Tl2Sr(SeO4)2 (R-3m); r2SCAN, of the electrons alone, at long wavelengths; refr. index 1.872; birefringence δ 0.036
BaO4Sm2 (No. 62); r²SCAN; B0 113 GPa
Li2MgSn2 (No. 139); r²SCAN; formation energy per atom -0.2 eV per atom
Li3PTe3Zn3 (No. 36); HSE06; atomic volume 23 Å3/atom
potassium tritelluride (No. 62); r2SCAN+rVV10; volumetric mass density 4.16 g/cm^3; energy above the lowest-energy combination of other phases -29 meV per atom; cohesive energy per atom 2.73 eV per atom
PdH (R3m); phonons alone in r2SCAN, at 300 K; electron mean free path λ at room temperature (r2SCAN) 3.3 nm
rubidium lutetium double phosphate (No. 147); r2SCAN, of the electrons alone, at long wavelengths; refr. index 1.636; birefringence δ 0.039
F6KRb2Sc (No. 87); r²SCAN; volumetric mass density 3.38 g/cm^3; energy above the lowest-energy combination of other phases -14 meV per atom; cohesive energy per atom 4.73 eV per atom